Computed values

r2SCAN+rVV10 gives a lone Ru adatom on the Ni-alloyed W(110) surface, with Ni in 25% of top-layer sites (remark: the added element's arrangement is assumed) a shortest distance to an W atom at the transition state of the lowest-barrier hop of 2.29 Å, a perpendicular height at the transition state for the most favourable hop, referenced to the clean surface's highest atom of 1.85 Å, a net Bader charge at the saddle point of the lowest-energy hopping path of -0.51 e and a magnitude of the adatom's Hirshfeld magnetic moment (spin only) at the easiest hop's transition state of 0.50 Bohr magnetons.